1. reaction cyclo[C(CH3)(NCH3)N(CH3)Si]* → SiN(C(CH3)(NCH3))(CH3)* on Ru(10-11): rev-vdW-DF2 (remark: this method missed its lab check; a pose with a barely broken bond is lower; DFT didn't follow the whole path) forward activation barrier from the adsorbed reactant 0.54 eV
2. the reaction CHNH2* → CNH2* + H* on Mo(111): rev-vdW-DF2 (remark: this method missed its lab check) forward activation barrier from the adsorbed reactant 0.20 eV
3. *O3 → *O2 + *O on Rh(111) predosed with oxygen to 6.0 atoms nm⁻², in-plane cell area 1.01 nm²: r²SCAN+rVV10//rev-vdW-DF2 (remark: the same calculation in rev-vdW-DF2 missed its lab check on clean surfaces' barriers; an adsorbed state may be short-lived; it may split as it lands; the slab's lower magnetic state isn't used) forward activation barrier from the adsorbed reactant 0.05 eV